Calculations on Hf on Si's site near the interface of Hf0.5Zr0.5O2/SiO2 on Si(001) (1.5 Å into the amorphous SiO2 from interface 2, the first interface of SiO2 with Hf0.5Zr0.5O2, at a site bonded to 4 O) with hybrid DFT (HSE06) (remark: one site in one model; shallow levels aren't counted) yield a charge state stable for all Fermi levels in the Si band gap of 0.00 e. Calculations on an O vacancy near the SiO₂/Si(001) interface (model 3) (within a-SiO₂, 4.2 Å beyond interface 1, first shell of 2 Si) with DFT (r2SCAN) (remark: one site in one model; shallow levels aren't counted) yield a charge state stable for all Fermi levels in the Si band gap of 0.00 e. Calculations on substitutional Hf on the Si site near the Si(001) surface covered with Si₄O₅N₂ (interface 2, depth 1.7 Å into a-Si₄O₅N₂, CN(N) = 1, CN(O) = 3) with DFT (r2SCAN) (remark: one site in one model; shallow levels aren't counted) yield a charge state stable for all Fermi levels in the Si band gap of 0.00 e. With TASK, we obtain for substitutional P on the Si site near the Si(001) surface covered with Si₃N₄ (depth in Si = 1.2 Å, relative to interface 1) (remark: one site in one model; shallow levels aren't counted) a charge state stable for all Fermi levels in the Si band gap of 1 e. With HISS, we obtain for a Si dangling bond (backed by three Si, a centre of the Pb family) with added Cl near the interface of Si2N2O on Si(001) (0.9 Å into the Si from interface 1) (remark: one site in one model; shallow levels aren't counted; a lower structure may be missing) a charge state stable for all Fermi levels in the Si band gap of 0.00 e. Calculations on a Si dangling bond (backed by three Si, a centre of the Pb family) with added H near the interface of Si(110) with a SiO₂ interlayer beneath HfO₂ (distance from interface 4 0.6 Å, within Si, underside (110) face adjoining SiO₂) with hybrid DFT (HSE06) (remark: one site in one model; shallow levels aren't counted; a lower structure may be missing) yield a charge state stable for all Fermi levels in the Si band gap of 0.00 e.